{"formula": "m-HfO2 (011) slab in vacuum (P21/c, 8 cation layers)", "case": "HCl uptake: 1 per 37 Å² per face", "xc": "r2SCAN+rVV10", "remark": "not checked against measurements; sensitive to the arrangement of H", "magnitude of the vacuum-level step across the film [eV]": 0.00, "ionisation energy minus that of the adsorbate-free film (taken from the bulk valence band edge, mean of both sides) [eV]": 1.62}
{"formula": "t-ZrO2 (101) slab in vacuum (P42/nmc, 5 cation layers)", "case": "planes indexed using lattice constants 3.6, 3.6, 5.2 Å, surface oxygen replaced by NH, 2 on each face of the 45 Å² cell", "xc": "PBEsol on r2SCAN+rVV10 geometries", "remark": "not checked against measurements; sensitive to the arrangement of H", "magnitude of the vacuum-level step across the film [eV]": 0.00}